First-principles data

| compound | symmetry | system | method | remark | formation energy E_f [eV] |
|---|---|---|---|---|---|
| GaPtMo₆ | Pm3̄ | neutral missing Mo atom, 32-atom supercell, referenced to the pure elements | HSE06 hybrid DFT | doubtful: it includes the strain energy of another functional's geometry | 3.37 |
| KBC₄N₄ | I4₁/a | neutral native C interstitial, 40-atom supercell, referenced to the pure elements | DFT (PBEsol) | - | 2.25 |
| Al₂In₂PAs₃ | P3m1 | neutral antisite As on the In sublattice (site 2 of 2), 32-atom supercell, referenced to the pure elements | PET-OMat-S (machine-learned potential) | - | 1.26 |
| Sc4Ir3Ag | R-3m | neutral Ag-on-Ir antisite (14-fold site), 32-atom cell, from the pure elements | r2SCAN meta-GGA | - | 1.70 |
| AgSr₂GeSi₂ | Fmmm | neutral missing Sr atom (next to 2 Ag, 2 Ge and 8 Si), 24-atom supercell, referenced to the pure elements | MACE-MPA-0 (machine-learned potential) | - | 3.03 |
| Al₈Hf₃Sc | P3m1 | neutral missing Al atom (site 2 of 4), 36-atom supercell, referenced to the pure elements | TM | doubtful: it includes the strain energy of another functional's geometry | 2.33 |
| Re₂Mo₃S₇Te₃ | Cm | neutral missing S atom (site 4 of 7), 30-atom supercell, referenced to the pure elements | HSE06 hybrid DFT | doubtful: it includes the strain energy of another functional's geometry | 2.01 |
| SnZn₈Cu₄ | C2/m | neutral missing Zn atom (14-fold site), 26-atom supercell, referenced to the pure elements | r2SCAN meta-GGA | - | 0.37 |
| InCuAgAu | P3m1 | neutral missing Ag atom, 36-atom supercell, referenced to the pure elements | r2SCAN meta-GGA | doubtful: the cells may differ in a second way, such as a distortion that only some of them made, so their differences needn't come from the stated change | 0.57 |
| BiNa₂SbTe₄ | P2/m | neutral antisite Sb on the Bi sublattice, 32-atom supercell, referenced to the pure elements | r2SCAN meta-GGA | - | 0.44 |
| ScZrS | P4/nmm | neutral Sc-on-Zr antisite, 24-atom cell, from the pure elements | DFT-LDA | doubtful: it includes the strain energy of another functional's geometry | -0.21 |
| Mg2TaAlB8 | P6/mmm | neutral Al-on-Ta antisite, 48-atom cell, from the pure elements | DFT (PBEsol) | - | 2.31 |
| Ni2AuIn | P4/mmm | neutral Ni vacancy, 32-atom cell, from the pure elements | r2SCAN meta-GGA | - | 0.30 |
| CaPtZnAl2 | I4mm | neutral O interstitial, 25-atom cell, from the pure elements | r2SCAN+D3(BJ)-ATM | - | -3.64 |
| WYO₄ | Cmmm | neutral missing O atom (3-fold site), 24-atom supercell, referenced to the pure elements | r2SCAN meta-GGA | - | 6.07 |
| GaPd₅Mg | P4/mmm | neutral missing Pd atom (11-fold site), 28-atom supercell, referenced to the pure elements | DFT (PBEsol) | - | 1.18 |
| RuTa₃Se₈ | Cm | neutral antisite Ru on the Se sublattice (site 1 of 4), 24-atom supercell, referenced to the pure elements | PET-OMAD-S (machine-learned potential) | doubtful: it includes the strain energy of another functional's geometry | 3.88 |
| Hf2Ga2Al | Fdd2 | neutral Ga-on-Al antisite, 30-atom cell, from the pure elements | AM05 | doubtful: it includes the strain energy of another functional's geometry | -0.05 |
| ordered CdSe₀.₆Te₀.₄ | I4̄m2 | neutral missing Se atom (site 2 of 2), 30-atom supercell, referenced to the pure elements | DFT-LDA | doubtful: it includes the strain energy of another functional's geometry | 3.00 |
| molybdenum oxytrichloride | C2 | neutral missing Cl atom (site 1 of 3), 30-atom supercell, referenced to the pure elements | DFT-LDA | doubtful: it includes the strain energy of another functional's geometry | 3.16 |
| Ga₂Hf₈C₃N₃ | P3̄m1 | neutral interstitial H, 48-atom supercell, referenced to the pure elements | DFT (PBEsol) | - | -0.19 |
| B₆P₅As | Cm | neutral native As interstitial, 24-atom supercell, referenced to the pure elements | HSE06 hybrid DFT | doubtful: it includes the strain energy of another functional's geometry | 9.03 |
| RbK2Bi | Fm-3m | neutral Rb-on-K antisite, 32-atom cell, from the pure elements | r2SCAN meta-GGA | - | 0.11 |
| Os₂LaB₂ | Fddd | neutral antisite La on the Os sublattice, 30-atom supercell, referenced to the pure elements | SG4 | doubtful: it includes the strain energy of another functional's geometry | 1.43 |